First-principles data

## Sm3CuSiS7 (P63)
r²SCAN results
rms displacement at 298 K (Sm, c): 0.087 Å
rms displacement at 298 K (Sm, perpendicular to c): 0.081 Å
rms displacement at 298 K (Cu, c): 0.128 Å
rms displacement at 298 K (Cu, perpendicular to c): 0.089 Å
rms displacement at 298 K (Si, c): 0.073 Å
rms displacement at 298 K (Si, perpendicular to c): 0.082 Å

## AlMnO5P (No. 14)
r2SCAN+U results
rms displacement at 298 K (P, a): 0.073 Å
rms displacement at 298 K (P, b): 0.069 Å
rms displacement at 298 K (P, c): 0.080 Å
rms displacement at 298 K (O, a): 0.102 Å
rms displacement at 298 K (O, b): 0.094 Å
rms displacement at 298 K (O, c): 0.101 Å

## HfMnSi (No. 62)
r²SCAN results
rms displacement at 298 K (Hf, a): 0.057 Å
rms displacement at 298 K (Hf, b): 0.060 Å
rms displacement at 298 K (Hf, c): 0.058 Å
rms displacement at 298 K (Mn, a): 0.065 Å
rms displacement at 298 K (Mn, b): 0.067 Å
rms displacement at 298 K (Mn, c): 0.060 Å

## BiCuO3 (No. 14)
r²SCAN results
rms displacement at 298 K (Bi, a): 0.091 Å
rms displacement at 298 K (Bi, b): 0.091 Å
rms displacement at 298 K (Bi, c): 0.091 Å
rms displacement at 298 K (Cu, a): 0.085 Å
rms displacement at 298 K (Cu, b): 0.078 Å
rms displacement at 298 K (Cu, c): 0.100 Å

## B2MgO5Sr (No. 14)
r²SCAN results
rms displacement at 298 K (Sr, a): 0.092 Å
rms displacement at 298 K (Sr, b): 0.087 Å
rms displacement at 298 K (Sr, c): 0.080 Å
rms displacement at 298 K (Mg, a): 0.096 Å
rms displacement at 298 K (Mg, b): 0.078 Å
rms displacement at 298 K (Mg, c): 0.074 Å

## Cu3In2O16P4 (No. 14)
r²SCAN results
rms displacement at 298 K (Cu, a): 0.086 Å
rms displacement at 298 K (Cu, b): 0.078 Å
rms displacement at 298 K (Cu, c): 0.092 Å
rms displacement at 298 K (In, a): 0.067 Å
rms displacement at 298 K (In, b): 0.069 Å
rms displacement at 298 K (In, c): 0.074 Å

## B2Ba2CaS6 (No. 12)
r²SCAN results
rms displacement at 298 K (Ba, a): 0.103 Å
rms displacement at 298 K (Ba, b): 0.126 Å
rms displacement at 298 K (Ba, c): 0.129 Å
rms displacement at 298 K (Ca, a): 0.104 Å
rms displacement at 298 K (Ca, b): 0.114 Å
rms displacement at 298 K (Ca, c): 0.117 Å

## F15FeZr3 (No. 167)
r2SCAN+U results
rms displacement at 298 K (Fe, c): 0.074 Å
rms displacement at 298 K (Fe, perpendicular to c): 0.065 Å
rms displacement at 298 K (Zr, c): 0.055 Å
rms displacement at 298 K (Zr, perpendicular to c): 0.063 Å
rms displacement at 298 K (F, c): 0.101 Å
rms displacement at 298 K (F, perpendicular to c): 0.104 Å

## layered perovskite Ca2Nb2O7 (No. 4)
r²SCAN results
rms displacement at 298 K (Ca, a): 0.081 Å
rms displacement at 298 K (Ca, b): 0.083 Å
rms displacement at 298 K (Ca, c): 0.100 Å
rms displacement at 298 K (Nb, a): 0.060 Å
rms displacement at 298 K (Nb, b): 0.063 Å
rms displacement at 298 K (Nb, c): 0.064 Å

## Sr3SiO (Pnma)
r2SCAN+rVV10 results
rms displacement at 298 K (O, a): 0.090 Å
rms displacement at 298 K (O, b): 0.090 Å
rms displacement at 298 K (O, c): 0.091 Å

## Al5Pd4Ti (No. 123)
r²SCAN results
rms displacement at 298 K (Ti, c): 0.070 Å
rms displacement at 298 K (Ti, perpendicular to c): 0.072 Å
rms displacement at 298 K (Pd, c): 0.097 Å
rms displacement at 298 K (Pd, perpendicular to c): 0.084 Å
rms displacement at 298 K (Al, c): 0.079 Å
rms displacement at 298 K (Al, perpendicular to c): 0.080 Å

## CsN9Sr (No. 15)
r²SCAN results
rms displacement at 298 K (N, a): 0.155 Å
rms displacement at 298 K (N, b): 0.132 Å
rms displacement at 298 K (N, c): 0.147 Å

## TlCu2O2 (Imma)
r²SCAN results
rms displacement at 298 K (Tl, a): 0.180 Å
rms displacement at 298 K (Tl, b): 0.120 Å
rms displacement at 298 K (Tl, c): 0.122 Å
rms displacement at 298 K (Cu, a): 0.131 Å
rms displacement at 298 K (Cu, b): 0.120 Å
rms displacement at 298 K (Cu, c): 0.114 Å

## FeNi2O6Sb (No. 146)
r2SCAN+U results
rms displacement at 298 K (O, c): 0.072 Å
rms displacement at 298 K (O, perpendicular to c): 0.067 Å

## wurtzite-stannite Cu2S4SnZn
r²SCAN results
rms displacement at 298 K (Sn, a): 0.092 Å
rms displacement at 298 K (Sn, b): 0.093 Å
rms displacement at 298 K (Sn, c): 0.089 Å
rms displacement at 298 K (S, a): 0.097 Å
rms displacement at 298 K (S, b): 0.095 Å
rms displacement at 298 K (S, c): 0.093 Å

## orthorhombic MgN2Si
r²SCAN results
rms displacement at 298 K (Mg, a): 0.068 Å
rms displacement at 298 K (Mg, b): 0.064 Å
rms displacement at 298 K (Mg, c): 0.074 Å
rms displacement at 298 K (Si, a): 0.052 Å
rms displacement at 298 K (Si, b): 0.052 Å
rms displacement at 298 K (Si, c): 0.052 Å

## FeHfSi (No. 62)
r²SCAN results
rms displacement at 298 K (Hf, a): 0.058 Å
rms displacement at 298 K (Hf, b): 0.058 Å
rms displacement at 298 K (Hf, c): 0.057 Å
rms displacement at 298 K (Fe, a): 0.063 Å
rms displacement at 298 K (Fe, b): 0.071 Å
rms displacement at 298 K (Fe, c): 0.060 Å

## Ca2V3O8 (P63)
r2SCAN+U results
rms displacement at 298 K (Ca, c): 0.083 Å
rms displacement at 298 K (Ca, perpendicular to c): 0.090 Å
rms displacement at 298 K (V, c): 0.089 Å
rms displacement at 298 K (V, perpendicular to c): 0.078 Å
rms displacement at 298 K (O, c): 0.093 Å
rms displacement at 298 K (O, perpendicular to c): 0.086 Å

## CuMnVS4 (Imma)
r²SCAN results
rms displacement at 298 K (V, a): 0.102 Å
rms displacement at 298 K (V, b): 0.087 Å
rms displacement at 298 K (V, c): 0.082 Å
rms displacement at 298 K (S, a): 0.082 Å
rms displacement at 298 K (S, b): 0.083 Å
rms displacement at 298 K (S, c): 0.084 Å

## In3Sc3Se8Zr (No. 166)
r2SCAN+rVV10 results
rms displacement at 298 K (Sc, c): 0.110 Å
rms displacement at 298 K (Sc, perpendicular to c): 0.091 Å
rms displacement at 298 K (In, c): 0.181 Å
rms displacement at 298 K (In, perpendicular to c): 0.162 Å
rms displacement at 298 K (Zr, c): 0.104 Å
rms displacement at 298 K (Zr, perpendicular to c): 0.092 Å

## Fe(C4H4N8)(SCN)2·2H2O (No. 2)
r2SCAN+rVV10 results
rms displacement at 298 K (O, a): 0.124 Å
rms displacement at 298 K (O, b): 0.142 Å
rms displacement at 298 K (O, c): 0.141 Å
rms displacement at 298 K (N, a): 0.119 Å
rms displacement at 298 K (N, b): 0.128 Å
rms displacement at 298 K (N, c): 0.115 Å

## GaSb2Ti5 (No. 140)
r²SCAN results
rms displacement at 298 K (Ti, c): 0.077 Å
rms displacement at 298 K (Ti, perpendicular to c): 0.073 Å
rms displacement at 298 K (Ga, c): 0.065 Å
rms displacement at 298 K (Ga, perpendicular to c): 0.075 Å
rms displacement at 298 K (Sb, c): 0.082 Å
rms displacement at 298 K (Sb, perpendicular to c): 0.066 Å

## AgCuGeSe3 (Cc)
r²SCAN results
rms displacement at 298 K (Ag, a): 0.177 Å
rms displacement at 298 K (Ag, b): 0.167 Å
rms displacement at 298 K (Ag, c): 0.180 Å
rms displacement at 298 K (Cu, a): 0.153 Å
rms displacement at 298 K (Cu, b): 0.146 Å
rms displacement at 298 K (Cu, c): 0.144 Å

## NiCrO4 (Cmcm)
r2SCAN+U results
rms displacement at 298 K (O, a): 0.086 Å
rms displacement at 298 K (O, b): 0.088 Å
rms displacement at 298 K (O, c): 0.089 Å